Computed values

formula	symmetry	case	method	result
V5B2Si	I4/mcm	+3% uniaxial strain along [110]	DFT (PBEsol)	density of states within about 0.4 eV of the Fermi energy 0.496 states/eV per atom; elastic strain energy 12.14 meV atom⁻¹; stress along the uniaxial loading direction (positive for tension) 11.67 GPa
CaMgPt$_{6}$O$_{8}$	Pm$\bar{3}$	-	DFT (LDA)	density of states within about 0.4 eV of the Fermi energy 0.216 states/eV per atom
MnPtAs	P-62m	spins ferromagnetic	DFT (PBE)	density of states within about 0.4 eV of the Fermi energy 0.532 states/eV per atom; spin polarization near the Fermi level 0.60 %; maximum local spin moment 3.750 Bohr magnetons
TiMo$_{3}$Se$_{3}$Te$_{5}$	P3m1	biaxial ε$_{∥}$ = +3%, (0001) plane	SCAN	density of states within about 0.4 eV of the Fermi energy 0.240 states/eV per atom